formula, space group, system, method, remark, result
TaTiWMo, Pmmn, +3% uniaxial strain along [100], EAM (force field), -, "energy relative to the unstrained structure 8.814 meV atom⁻¹; uniaxial stress (+ tensile, − compressive) 5.468 GPa"
Ir3TaO8, Cmmm, "-2.25% uniaxial strain along [001], other dimensions held", GGA-PBE, doubtful, energy relative to the unstrained structure 9.015 meV atom⁻¹
BiSb3Se2Te4, -, "sheet, +1% uniaxial strain along a shortest lattice vector", GGA-PBEsol, -, energy relative to the unstrained structure 0.590 meV atom⁻¹; uniaxial stress (tension positive) 0.628 N/m
Se, P3_121, +1.5% biaxial strain in the (0001) plane, PBEsol+D3(BJ), -, energy relative to the unstrained structure 0.968 meV atom⁻¹; mean in-plane stress (negative in compression) 0.703 GPa
CoVSi, Amm2, +3% biaxial strain in the (001) plane, GGA-PBEsol, doubtful, energy relative to the unstrained structure 27.50 meV atom⁻¹
SnCs2GeI6, P4/m, -3% uniaxial strain along [001], GGA-PBE, doubtful, energy relative to the unstrained structure 4.332 meV atom⁻¹
GeCrTe3, -, "sheet, +1.6% biaxial strain in its plane", MACE-MPA-0+D3(BJ) (machine-learned potential), -, energy relative to the unstrained structure 4.523 meV atom⁻¹; avg. in-plane σ2D (tension > 0) 1.077 N/m
Ga3InP4, R3m, -2.4% uniaxial strain along [1-100], PET-OMat-S (machine-learned potential), -, "energy relative to the unstrained structure 4.363 meV atom⁻¹; uniaxial stress (+ tensile, − compressive) -2.619 GPa"
GeSiP2, Cm, +1.5% biaxial strain in the (010) plane, PET-OMat-S (machine-learned potential), -, energy relative to the unstrained structure 4.119 meV atom⁻¹; mean in-plane stress (negative in compression) 2.542 GPa
Sn3SiO8, R-3, +0.8% biaxial strain in the (0001) plane, rigid-ion Morse (force field), -, energy relative to the unstrained structure 2.287 meV atom⁻¹; mean in-plane stress (negative in compression) 4.385 GPa
Al8MoTi3, Imm2, +1.5% biaxial strain in the (001) plane, MACE-MPA-0 (machine-learned potential), -, energy relative to the unstrained structure 4.015 meV atom⁻¹; mean in-plane stress (negative in compression) 2.632 GPa
Ga3PAsSb, Imm2, +0.5% biaxial strain in the (001) plane, PET-OMat-S+D3(BJ) (machine-learned potential), -, energy relative to the unstrained structure 0.361 meV atom⁻¹; mean in-plane stress (negative in compression) 0.465 GPa
luzonite-type GaIn3As4, P-43m, "-4.5% uniaxial strain along [110], other dimensions held", PET-OMAD-S (machine-learned potential), -, "energy relative to the unstrained structure 17.51 meV atom⁻¹; uniaxial stress (+ tensile, − compressive) -4.788 GPa"
In3AsSb2, P3m1, +1% biaxial strain in the (0001) plane, SevenNet-0 (machine-learned potential), -, energy relative to the unstrained structure 1.240 meV atom⁻¹; mean in-plane stress (negative in compression) 0.582 GPa
GeSn5N8, F-43m, -1.5% uniaxial strain along [001], PET-OMat-S (machine-learned potential), -, "energy relative to the unstrained structure 1.783 meV atom⁻¹; uniaxial stress (+ tensile, − compressive) -2.902 GPa"
zinc-blende ZnS, F-43m, "-2.4% uniaxial strain along [110], other dimensions held", Stillinger-Weber (force field), -, "energy relative to the unstrained structure 4.934 meV atom⁻¹; uniaxial stress (+ tensile, − compressive) -3.806 GPa"
W2Se3Te, -, "sheet, -1% biaxial strain in its plane", GGA-PBE, -, energy relative to the unstrained structure 2.946 meV atom⁻¹; avg. in-plane σ2D (tension > 0) -1.362 N/m
Mo3WNb, Fmm2, -1% biaxial strain in the (001) plane, revPBE, doubtful, energy relative to the unstrained structure 4.152 meV atom⁻¹
MoSnO5, P2_1/m, +0.8% biaxial strain in the (001) plane, rev-vdW-DF2, -, energy relative to the unstrained structure 1.165 meV atom⁻¹; mean in-plane stress (negative in compression) 2.049 GPa
Zn4HgS3Se2, Cm, +1% biaxial strain in the (0001) plane, WC, -, energy relative to the unstrained structure 1.597 meV atom⁻¹; mean in-plane stress (negative in compression) 1.127 GPa
BiScNa2Sb, P4/nmm, +0.8% biaxial strain in the (001) plane, GGA-PBEsol, doubtful, energy relative to the unstrained structure 1.035 meV atom⁻¹
ZnCdS2, P3m1, +1% uniaxial strain along [0001], GGA-PBEsol, -, "energy relative to the unstrained structure 0.576 meV atom⁻¹; uniaxial stress (+ tensile, − compressive) 0.993 GPa"
Ni4Co2FeMn, Pmm2, -2% uniaxial strain along [100], MACE-MPA-0 (machine-learned potential), -, "energy relative to the unstrained structure 1.866 meV atom⁻¹; uniaxial stress (+ tensile, − compressive) -2.624 GPa"
AlB2N3, Imm2, +2.25% shear strain between [010] and [001], GGA-PBE, -, energy relative to the unstrained structure 3.302 meV atom⁻¹; τ_shear 6.381 GPa
Zr2TiS6, -, "sheet, +2.4% uniaxial strain in its plane, at right angles to a shortest lattice vector", PET-OMAD-S (machine-learned potential), -, energy relative to the unstrained structure 4.430 meV atom⁻¹; uniaxial stress (tension positive) 1.606 N/m
NiCo2Si6, P-3m1, -1.2% biaxial strain in the (11-20) plane, MACE-MPA-0 (machine-learned potential), -, energy relative to the unstrained structure 3.988 meV atom⁻¹; mean in-plane stress (negative in compression) -4.169 GPa
GeSi3, P3m1, -3% biaxial strain in the (0001) plane, LDA, -, energy relative to the unstrained structure 26.66 meV atom⁻¹; mean in-plane stress (negative in compression) -7.331 GPa
Mo2WGeSi5, Cm, "-3.6% uniaxial strain along [010], other dimensions held", MACE-MPA-0 (machine-learned potential), -, "energy relative to the unstrained structure 32.72 meV atom⁻¹; uniaxial stress (+ tensile, − compressive) -21.87 GPa"
vacancy-ordered double perovskite SnK2Br6, Fm-3m, -0.5% biaxial strain in the (110) plane, GGA-PBE, -, energy relative to the unstrained structure 0.107 meV atom⁻¹; mean in-plane stress (negative in compression) -0.097 GPa
Ti2CN, R-3m, +3% uniaxial strain along [1-100], PET-MAD-S 1.6 (machine-learned potential), -, "energy relative to the unstrained structure 11.12 meV atom⁻¹; uniaxial stress (+ tensile, − compressive) 12.10 GPa"
Cd10SSe9, Cm, +3% shear strain between [010] and [100], Stillinger-Weber (force field), -, energy relative to the unstrained structure 2.656 meV atom⁻¹; τ_shear 1.002 GPa
GeSb2Se2Te2, -, "sheet, -1.5% uniaxial strain along a shortest lattice vector", rVV10, -, energy relative to the unstrained structure 1.216 meV atom⁻¹; uniaxial stress (tension positive) -1.204 N/m